With r²SCAN, we obtain for RbFeF4 (space group P4/mmm, no. 123) (biaxial ε∥ = +3%, (001) plane) (remark: doubtful) an elastic strain energy of 13.30 meV per atom.
Calculations on GaAl3O6 (space group R3) (+3% uniaxial strain along [0001]) with GGA-PBEsol yield a volume per atom of 9.0 Å³/atom.
Calculations on a sheet of GaSe (biaxially strained in plane by +1.5%) with r²SCAN yield an elastic strain energy of 3.897 meV per atom and a mean in-plane stress (σxx + σyy)/2 (negative in compression) of 1.422 N/m.
Calculations on Cd2Co3O5 (space group I-4m2, no. 119) with GGA-PBEsol yield a density of states within about 0.2 eV of the Fermi energy of 0.641 states/eV per atom and a maximum spin magnetic moment on a single atom of 2.423 Bohr magnetons.